First-principles data

At the HSE06 hybrid DFT level, ordered Sn0.5Si0.5O2 (Cmmm) (-0.75% biaxial strain in the (001) plane) shows a calculated direct band gap of 3.821 eV.
As measured, SnSe2 (CdI2 type, P-3m1) has a smallest direct gap of 1.97 eV (single crystal, 77 K, allowed direct transitions, optical absorption edge). At the r2SCAN+rVV10 level, SnSe2 (Ibam) shows a calculated direct band gap of 1.783 eV.